{"compound": "gas-phase reaction BF(OH)2 → B(OH)2 + F", "method": "a collision-limit estimate on PBE0-D3(BJ)", "remark": "not checked against measurements", "log10 of an upper bound on the high-pressure rate constant in s⁻¹ at 200 °C": -58.2, "log10 of an upper bound on the high-pressure rate constant in s⁻¹ at 300 °C": -45.1, "log10 of an upper bound on the high-pressure rate constant in s⁻¹ at 400 °C": -35.8}
{"compound": "the gas-phase reaction CI4 → CI3 + I", "method": "a collision-limit estimate on CCSD(T)//PBE0-D3(BJ)", "remark": "not checked against measurements", "log10 of an upper bound on the high-pressure rate constant in s⁻¹ at 200 °C": 0.1, "log10 of an upper bound on the high-pressure rate constant in s⁻¹ at 300 °C": 3.2, "log10 of an upper bound on the high-pressure rate constant in s⁻¹ at 400 °C": 5.3}
{"compound": "gas-phase reaction Cu(acac)(PH3) → Cu(acac) + PH3", "system": "acac: acetylacetonato", "method": "a collision-limit estimate on CCSD(T)//PBE0-D3(BJ)", "remark": "not checked against measurements", "log10 of an upper bound on the high-pressure rate constant in s⁻¹ at 200 °C": 2.0, "log10 of an upper bound on the high-pressure rate constant in s⁻¹ at 300 °C": 4.5, "log10 of an upper bound on the high-pressure rate constant in s⁻¹ at 400 °C": 6.3}
{"compound": "gas-phase reaction NbI → Nb + I", "method": "a collision-limit estimate on ωB97M-V//PBE0-D3(BJ)", "remark": "not checked against measurements; spin-orbit coupling is treated only roughly", "log10 of an upper bound on the high-pressure rate constant in s⁻¹ at 200 °C": -17.7, "log10 of an upper bound on the high-pressure rate constant in s⁻¹ at 300 °C": -12.1, "log10 of an upper bound on the high-pressure rate constant in s⁻¹ at 400 °C": -8.2}
{"compound": "gas-phase reaction [Mg(CF3)2]2 → 2 Mg(CF3)2", "method": "a collision-limit estimate on ωB97M-V//PBE0-D3(BJ)", "remark": "not checked against measurements; a species has a lower, rearranged form", "log10 of an upper bound on the high-pressure rate constant in s⁻¹ at 200 °C": -2.1, "log10 of an upper bound on the high-pressure rate constant in s⁻¹ at 300 °C": 1.5, "log10 of an upper bound on the high-pressure rate constant in s⁻¹ at 400 °C": 4.1}
{"compound": "the gas-phase reaction Cr(CO)5(PH3) → Cr(CO)4(PH3) + CO", "method": "a collision-limit estimate on CCSD(T)//PBE0-D3(BJ)", "remark": "not checked against measurements; the program warned about an electronic state", "log10 of an upper bound on the high-pressure rate constant in s⁻¹ at 200 °C": -0.7, "log10 of an upper bound on the high-pressure rate constant in s⁻¹ at 300 °C": 2.8, "log10 of an upper bound on the high-pressure rate constant in s⁻¹ at 400 °C": 5.2}
{"compound": "gas-phase reaction AlH2(iBu) → AlH2 + iBu", "method": "a collision-limit estimate on r²SCAN-D4//PBE0-D3(BJ)", "remark": "not checked against measurements", "log10 of an upper bound on the high-pressure rate constant in s⁻¹ at 200 °C": -13.8, "log10 of an upper bound on the high-pressure rate constant in s⁻¹ at 300 °C": -8.1, "log10 of an upper bound on the high-pressure rate constant in s⁻¹ at 400 °C": -4.1}
{"compound": "gas-phase reaction Te(NEt2)2 → Te(NEt2) + NEt2", "method": "a collision-limit estimate on ωB97M(2)//PBE0-D3(BJ)", "remark": "not checked against measurements", "log10 of an upper bound on the high-pressure rate constant in s⁻¹ at 200 °C": 1.0, "log10 of an upper bound on the high-pressure rate constant in s⁻¹ at 300 °C": 4.4, "log10 of an upper bound on the high-pressure rate constant in s⁻¹ at 400 °C": 6.7}
{"compound": "gas-phase reaction TiCl3(Me-amd) → TiCl3 + Me-amd", "system": "Me-amd: N,N'-dimethylacetamidinato", "method": "a collision-limit estimate on r²SCAN-D4//PBE0-D3(BJ)", "remark": "not checked against measurements", "log10 of an upper bound on the high-pressure rate constant in s⁻¹ at 200 °C": -19.5, "log10 of an upper bound on the high-pressure rate constant in s⁻¹ at 300 °C": -12.8, "log10 of an upper bound on the high-pressure rate constant in s⁻¹ at 400 °C": -8.0}
{"compound": "gas-phase reaction Mg(iBu)Cl → MgCl + iBu", "method": "a collision-limit estimate on r²SCAN-D4//PBE0-D3(BJ)", "remark": "not checked against measurements", "log10 of an upper bound on the high-pressure rate constant in s⁻¹ at 200 °C": -6.0, "log10 of an upper bound on the high-pressure rate constant in s⁻¹ at 300 °C": -1.6, "log10 of an upper bound on the high-pressure rate constant in s⁻¹ at 400 °C": 1.4}
{"compound": "gas-phase reaction PH2I → PH2 + I", "method": "a collision-limit estimate on CCSD(T)//PBE0-D3(BJ)", "remark": "not checked against measurements", "log10 of an upper bound on the high-pressure rate constant in s⁻¹ at 200 °C": -6.6, "log10 of an upper bound on the high-pressure rate constant in s⁻¹ at 300 °C": -2.7, "log10 of an upper bound on the high-pressure rate constant in s⁻¹ at 400 °C": 0.1}
{"compound": "the gas-phase reaction LaCl3(SMe2) → LaCl3 + Me2S", "method": "a collision-limit estimate on CCSD(T)//PBE0-D3(BJ)", "remark": "not checked against measurements", "log10 of an upper bound on the high-pressure rate constant in s⁻¹ at 200 °C": 6.6, "log10 of an upper bound on the high-pressure rate constant in s⁻¹ at 300 °C": 8.6, "log10 of an upper bound on the high-pressure rate constant in s⁻¹ at 400 °C": 10.0}
{"compound": "gas-phase reaction PMe2(NiPr2) → PMe2 + NiPr2", "method": "a collision-limit estimate on ωB97M-V//PBE0-D3(BJ)", "remark": "not checked against measurements", "log10 of an upper bound on the high-pressure rate constant in s⁻¹ at 200 °C": -11.7, "log10 of an upper bound on the high-pressure rate constant in s⁻¹ at 300 °C": -6.1, "log10 of an upper bound on the high-pressure rate constant in s⁻¹ at 400 °C": -2.2}
{"compound": "gas-phase reaction Zr(iBu)(NMe2)3 → Zr(NMe2)3 + iBu", "method": "a collision-limit estimate on r²SCAN-D4//PBE0-D3(BJ)", "remark": "not checked against measurements", "log10 of an upper bound on the high-pressure rate constant in s⁻¹ at 200 °C": -9.3, "log10 of an upper bound on the high-pressure rate constant in s⁻¹ at 300 °C": -4.2, "log10 of an upper bound on the high-pressure rate constant in s⁻¹ at 400 °C": -0.5}
{"compound": "gas-phase reaction Si(allyl)Cl3 → SiCl3 + allyl", "method": "a collision-limit estimate on CCSD(T)//PBE0-D3(BJ)", "remark": "not checked against measurements; the program warned about an electronic state", "log10 of an upper bound on the high-pressure rate constant in s⁻¹ at 200 °C": -17.2, "log10 of an upper bound on the high-pressure rate constant in s⁻¹ at 300 °C": -10.9, "log10 of an upper bound on the high-pressure rate constant in s⁻¹ at 400 °C": -6.5}
{"compound": "the gas-phase reaction In(iPr-fmd)3 → In(iPr-fmd)2 + iPr-fmd", "system": "iPr-fmd: N,N'-diisopropylformamidinato", "method": "a collision-limit estimate on ωB97M-V//PBE0-D3(BJ)", "remark": "not checked against measurements", "log10 of an upper bound on the high-pressure rate constant in s⁻¹ at 200 °C": -15.9, "log10 of an upper bound on the high-pressure rate constant in s⁻¹ at 300 °C": -9.1, "log10 of an upper bound on the high-pressure rate constant in s⁻¹ at 400 °C": -4.3}
{"compound": "gas-phase reaction Ag(NH2) → Ag + NH2", "method": "a collision-limit estimate on ωB97M-V//PBE0-D3(BJ)", "remark": "not checked against measurements", "log10 of an upper bound on the high-pressure rate constant in s⁻¹ at 200 °C": -5.1, "log10 of an upper bound on the high-pressure rate constant in s⁻¹ at 300 °C": -1.5, "log10 of an upper bound on the high-pressure rate constant in s⁻¹ at 400 °C": 1.0}
{"compound": "gas-phase reaction CF3Cl → CF3 + Cl", "method": "a collision-limit estimate on r²SCAN-D4//PBE0-D3(BJ)", "remark": "not checked against measurements", "log10 of an upper bound on the high-pressure rate constant in s⁻¹ at 200 °C": -21.2, "log10 of an upper bound on the high-pressure rate constant in s⁻¹ at 300 °C": -14.5, "log10 of an upper bound on the high-pressure rate constant in s⁻¹ at 400 °C": -9.8}
{"compound": "gas-phase reaction MoCl3(NH2)2 → MoCl2(NH2)2 + Cl", "method": "a collision-limit estimate on ωB97M-V//PBE0-D3(BJ)", "remark": "not checked against measurements", "log10 of an upper bound on the high-pressure rate constant in s⁻¹ at 200 °C": -11.9, "log10 of an upper bound on the high-pressure rate constant in s⁻¹ at 300 °C": -6.7, "log10 of an upper bound on the high-pressure rate constant in s⁻¹ at 400 °C": -3.0}
{"compound": "gas-phase reaction [AlH2(SMe)]2 → 2 AlH2(SMe)", "method": "a collision-limit estimate on CCSD(T)//PBE0-D3(BJ)", "remark": "not checked against measurements", "log10 of an upper bound on the high-pressure rate constant in s⁻¹ at 200 °C": -0.5, "log10 of an upper bound on the high-pressure rate constant in s⁻¹ at 300 °C": 3.0, "log10 of an upper bound on the high-pressure rate constant in s⁻¹ at 400 °C": 5.4}
{"compound": "gas-phase reaction Zn(OSiMe3)2 → Zn(OSiMe3) + OSiMe3", "method": "a collision-limit estimate on ωB97M-V//PBE0-D3(BJ)", "remark": "not checked against measurements", "log10 of an upper bound on the high-pressure rate constant in s⁻¹ at 200 °C": -28.0, "log10 of an upper bound on the high-pressure rate constant in s⁻¹ at 300 °C": -19.7, "log10 of an upper bound on the high-pressure rate constant in s⁻¹ at 400 °C": -13.9}
{"compound": "gas-phase reaction MoO2(Me-amd)2 → MoO2(Me-amd) + Me-amd", "system": "Me-amd: N,N'-dimethylacetamidinato", "method": "a collision-limit estimate on r²SCAN-D4//PBE0-D3(BJ)", "remark": "not checked against measurements", "log10 of an upper bound on the high-pressure rate constant in s⁻¹ at 200 °C": -9.5, "log10 of an upper bound on the high-pressure rate constant in s⁻¹ at 300 °C": -4.2, "log10 of an upper bound on the high-pressure rate constant in s⁻¹ at 400 °C": -0.5}
{"compound": "the gas-phase reaction ZrHCl3 → ZrCl3 + H", "method": "a collision-limit estimate on r²SCAN-D4//PBE0-D3(BJ)", "remark": "not checked against measurements", "log10 of an upper bound on the high-pressure rate constant in s⁻¹ at 200 °C": -14.8, "log10 of an upper bound on the high-pressure rate constant in s⁻¹ at 300 °C": -9.4, "log10 of an upper bound on the high-pressure rate constant in s⁻¹ at 400 °C": -5.6}
{"compound": "gas-phase reaction Fe(CO)4(OH2) → Fe(CO)3(OH2) + CO", "method": "a collision-limit estimate on PBE0-D3(BJ)", "remark": "not checked against measurements; a ground state's spin is unsure", "log10 of an upper bound on the high-pressure rate constant in s⁻¹ at 200 °C": 8.9, "log10 of an upper bound on the high-pressure rate constant in s⁻¹ at 300 °C": 10.7, "log10 of an upper bound on the high-pressure rate constant in s⁻¹ at 400 °C": 12.0}
{"compound": "gas-phase reaction SiH3(NHtBu) → SiH3 + NHtBu", "method": "a collision-limit estimate on ωB97M-V//PBE0-D3(BJ)", "remark": "not checked against measurements", "log10 of an upper bound on the high-pressure rate constant in s⁻¹ at 200 °C": -26.1, "log10 of an upper bound on the high-pressure rate constant in s⁻¹ at 300 °C": -18.2, "log10 of an upper bound on the high-pressure rate constant in s⁻¹ at 400 °C": -12.7}
{"compound": "gas-phase reaction Ge(NH2)(NMe2)3 → Ge(NH2)(NMe2)2 + NMe2", "method": "a collision-limit estimate on ωB97M-V//PBE0-D3(BJ)", "remark": "not checked against measurements", "log10 of an upper bound on the high-pressure rate constant in s⁻¹ at 200 °C": -13.1, "log10 of an upper bound on the high-pressure rate constant in s⁻¹ at 300 °C": -7.2, "log10 of an upper bound on the high-pressure rate constant in s⁻¹ at 400 °C": -3.1}
{"compound": "gas-phase reaction [TiF4]2 → 2 TiF4", "method": "a collision-limit estimate on r²SCAN-D4//PBE0-D3(BJ)", "remark": "not checked against measurements; at the collision or kT/h limit", "log10 of an upper bound on the high-pressure rate constant in s⁻¹ at 200 °C": 13.0, "log10 of an upper bound on the high-pressure rate constant in s⁻¹ at 300 °C": 13.1}
{"compound": "gas-phase reaction GaMe2(dmp) → GaMe2 + dmp", "system": "dmp: 3-dimethylaminopropyl", "method": "a collision-limit estimate on PBE0-D3(BJ)", "remark": "not checked against measurements", "log10 of an upper bound on the high-pressure rate constant in s⁻¹ at 200 °C": -18.4, "log10 of an upper bound on the high-pressure rate constant in s⁻¹ at 300 °C": -11.5, "log10 of an upper bound on the high-pressure rate constant in s⁻¹ at 400 °C": -6.7}
{"compound": "gas-phase reaction Mg(acac)2(NHMe2) → Mg(acac)2 + HNMe2", "system": "acac: acetylacetonato", "method": "a collision-limit estimate on ωB97M-V//PBE0-D3(BJ)", "remark": "not checked against measurements", "log10 of an upper bound on the high-pressure rate constant in s⁻¹ at 200 °C": 10.4, "log10 of an upper bound on the high-pressure rate constant in s⁻¹ at 300 °C": 11.7, "log10 of an upper bound on the high-pressure rate constant in s⁻¹ at 400 °C": 12.6}
{"compound": "the gas-phase reaction Zn(NMe2)(OH) → Zn(OH) + NMe2", "method": "a collision-limit estimate on ωB97M(2)//PBE0-D3(BJ)", "remark": "not checked against measurements", "log10 of an upper bound on the high-pressure rate constant in s⁻¹ at 200 °C": -13.3, "log10 of an upper bound on the high-pressure rate constant in s⁻¹ at 300 °C": -7.8, "log10 of an upper bound on the high-pressure rate constant in s⁻¹ at 400 °C": -3.9}
{"compound": "gas-phase reaction MoCl5(NMe2) → MoCl5 + NMe2", "method": "a collision-limit estimate on r²SCAN-D4//PBE0-D3(BJ)", "remark": "not checked against measurements; the program warned about an electronic state", "log10 of an upper bound on the high-pressure rate constant in s⁻¹ at 200 °C": 3.0, "log10 of an upper bound on the high-pressure rate constant in s⁻¹ at 300 °C": 5.8, "log10 of an upper bound on the high-pressure rate constant in s⁻¹ at 400 °C": 7.9}
{"compound": "gas-phase reaction ReI5 → ReI4 + I", "method": "a collision-limit estimate on r²SCAN-D4//PBE0-D3(BJ)", "remark": "not checked against measurements; a ground state's spin is unsure", "log10 of an upper bound on the high-pressure rate constant in s⁻¹ at 200 °C": 1.8, "log10 of an upper bound on the high-pressure rate constant in s⁻¹ at 300 °C": 4.5, "log10 of an upper bound on the high-pressure rate constant in s⁻¹ at 400 °C": 6.4}